DFT results

formula	space group	case	functional	remark	net magnetization [μB per atom]	experiment
monoclinic Ru-Ag-Cu-Ni compound Ru₄Ag₂CuNi₅	Cm	Cm-ordered, unlike-pair fraction 44%	GGA-PBEsol	-	0.36	-
rhombohedral La-Co-Pd compound La₃Co₇Pd₂	R3̄m	-	HSE	-	0.93	-
ZnFe2Se4	C2/m	-	vdW-DF2	-	0.36	-
tetragonal B₂Co₉Ge₄	I4̄2m	ε_[001] = +1.5%, uniaxial	GGA-PBEsol	-	0.30	-
CaFe2Si2	I4/mmm	-	GGA-PBEsol	-	0.27	-
trigonal manganese scandium antimonide (MnScSb₂)	P3̄m1	-	AM05	-	0.90	-
hexagonal yttrium cobalt aluminum boride (Y₂Co₆Al₃B)	P6̄m2	-	r²SCAN	doubtful	0.32	-
tetragonal iron indium oxide (FeInO₄)	I4₁md	-	HSE	-	0.00	-
orthorhombic V-Co-Ga compound VCo₅Ga₆	Immm	-	r²SCAN	-	0.39	-
rhombohedral lanthanum ferrite	R3̄c	-	GAM	-	0.98	LaFeO3 (orthorhombic perovskite, Pnma): saturation moment per atom 0.0088 μB (single crystal, in a saturating field, weak ferromagnetic moment of canted antiferromagnet, bulk)
trigonal F₂NiO₆Te₂	P3̄	constrained to the PtTe₂O₆F₂ lattice	r2SCAN+rVV10	-	0.18	-
monoclinic Fe-Pd-Ni compound Fe₂Pd₃Ni₃	Pm	-	LAK	-	1.16	-
hexagonal HHoS	P6̄m2	-	PBEsol+SOC	-	1.28	-
cubic cesium potassium titanium fluoride (Cs₂KTiF₆)	Fm3̄m	-	vdW-DF-cx	-	0.10	-
orthorhombic In₂MoO₈Sb	Cmmm	-	SCAN	-	0.08	-
cubic iron germanide (Fe₁₃Ge₃)	Pm3̄m	ε_[110] = -0.75%, uniaxial	HSEsol	-	2.30	-
orthorhombic scandium titanium germanide (Sc₂TiGe)	Cmcm	constrained to the TiNb₂Ge lattice	GGA-PBEsol	-	0.29	-
monoclinic Nb-Co-Ni-Ag compound NbCo₃NiAg	Cm	Cm-ordered, unlike-pair fraction 42%	GGA-PBEsol	doubtful	0.29	-
rhombohedral silver holmium oxide (AgHoO₂)	R3̄m	-	PBEsol+SOC	not the ground state	0.97	-
tetragonal Fe-Pt-Zn compound FePt₃Zn₂	P4/mmm	-	HSE	-	0.68	-
rhombohedral Lu-Fe-Co-Ni compound Lu₃Fe₂Co₆Ni	R3̄m	-	MS-PBEl	-	1.08	-
TiFe5	F-43m	-	HSE	doubtful	2.03	-
orthorhombic Fe-Pd-Pt-Ni compound Fe₈Pd₃Pt₂Ni₃	Amm2	-	GGA-PBEsol	-	1.61	-
orthorhombic rubidium manganese bromide (Rb₂MnBr₄)	Fmmm	-	revTPSS	-	0.00	-
tetragonal calcium tungsten manganese phosphide (CaWMnP₂)	I4̄m2	-	optB86b-vdW	-	0.45	-
Ca3RuFe2O9	P4/mmm	-	HSE	doubtful: the cells may be in different spin or electronic states, so their differences needn't come from the stated change	0.63	-
hexagonal manganese cobalt ruthenium germanide (Mn₃CoRuGe₃)	P6₃22	-	r²SCAN	-	1.36	-
V2Mn3Al	Cmmm	-	rVV10	doubtful	0.34	-
tetragonal Fe-Pt-Zn compound FePt₂Zn	P4/mmm	biaxial ε∥ = +1.2%, (001) plane	BLYP	-	0.87	-
Co6Pd2Sn3Sb	Pmm2	-	vdW-DF-cx	-	0.39	-
tetragonal Co-Cu-Al compound Co₂CuAl	P4/mmm	-	rev-vdW-DF2	-	0.46	-
monoclinic potassium manganese oxide (KMn₃O₆)	C2/m	-	r²SCAN	-	0.80	-